First-principles data

HSE06 gives AuAsSe (Cm) a theoretical VBM–CBM gap of 0.00 eV. r2SCAN gives Ba2Ga3GeZn4 (#115) a bare intraband plasma frequency ħω_p of 4.60 eV, a minimum Drude plasma frequency over polarization directions of 3.28 eV, a lowest plasmon excitation energy of 11.51 eV, a negative of the ratio of the real to the imaginary part of the permittivity at 633 nm of 0.07, a solar energy absorption of an opaque layer of 39 % and a T_vis of a 10 nm film of 27 %. r2SCAN predicts that Ni8ScY3 (#160) has an Y 4d electron count per atom (filled states) of 2.4, an occupied Y 4d band center relative to the Fermi level of -2.62 eV, a Sc 3d electron count per atom (filled states) of 1.9, an occupied Sc 3d band center relative to the Fermi level of -2.26 eV, a Ni 3d electron count per atom (filled states) of 8.9 and an occupied Ni 3d band center relative to the Fermi level of -1.97 eV. r2SCAN predicts that Ge4Ir3La2Pt (#115) has a ratio of absorption cross-section to particle volume for a small sphere suspended in water at wavelengths of 400 to 700 nm of 19 μm²/μm³ and a ratio of absorption cross-section to particle volume for a small sphere suspended in water at wavelengths of 700 to 1350 nm of 5.4 μm²/μm³. r2SCAN+rVV10 predicts that La2Rb2S6U (#12) has a U–S nearest-neighbor distance of 2.71 Å, a La–S nearest-neighbor distance of 2.88 Å and a Rb–S nearest-neighbor distance of 3.36 Å. r2SCAN gives Zr2CoNi9 (P4/mmm) a net magnetic moment μ of 0.36 Bohr magnetons per atom. r2SCAN + SOC predicts that Cr2O8Ti (#15) has a SOC-induced valence-band spin splitting of 0.00 meV, a spin-splitting parameter α of the valence band of 0.00 eV Å, a conduction band spin-splitting energy of 0.00 meV and a conduction-band spin-splitting coefficient α of 0.00 eV Å. r2SCAN gives Ge2La3RhSn3 (#189) a Ge 4p electron count per atom (filled states) of 2.7 and an occupied Ge 4p band center relative to the Fermi level of -2.48 eV.